[LDA] MgCd4ZnSe6 (Pm): mean distance from Se to its 4 nearest neighbours = 2.567 Å
[GGA-PBE] In3GaSe5S (P1, triclinic): mean distance from Se to its 4 nearest neighbours = 2.760 Å
[GGA-PBE] Cd2Zn2Te3Se (Fmm2, orthorhombic): mean distance from Se to its 4 nearest neighbours = 2.614 Å
[r²SCAN] Mg3ZnSeS3 (Cm, monoclinic): mean distance from Se to its 4 nearest neighbours = 2.513 Å, mean distance from S to its 4 nearest neighbours = 2.431 Å
[GGA-PBEsol] Cd4Se2STe (Pm, monoclinic): mean distance from Se to its 4 nearest neighbours = 2.636 Å, mean distance from S to its 4 nearest neighbours = 2.547 Å
[GGA-PBEsol] Hg8SeSTe6 (Amm2, orthorhombic): mean distance from Se to its 4 nearest neighbours = 2.677 Å
[GGA-PBEsol] HgZnSe2O8 (Pm, monoclinic): mean distance from Se to its 4 nearest neighbours = 1.666 Å
[r²SCAN] Ag4SeSO8 (F222, orthorhombic): mean distance from Se to its 4 nearest neighbours = 1.664 Å